Calculated properties

formula & symmetry & system & method & remark & quadrupolar coupling constant χ of oxygen-17 [MHz] & net unpaired spin inside the atomic Voronoi polyhedron [electrons] \\
\hline
alpha-quartz SiO2 & P3221 & interstitial F next to interstitial H, charge +1, spin 1/2, about C1 symmetry, nucleus: O with 2 Si at 1.69 to 1.81 Å, with the most spin & r2SCAN on HSE06 geometries & HSE06, which gave the structure, may spread the hole too far & -11.1 & 0.728 \\
monoclinic hafnium oxide & P2₁/c & Cr-for-Hf substitution, charge +1, spin 1/2, about C1 symmetry, nucleus: O with 1 Cr at 1.77 Å and 2 Hf at 2.15 to 2.19 Å, 1.77 Å from the atom with the most spin & r2SCAN on HSE06 geometries & - & -3.49 & 0.020 \\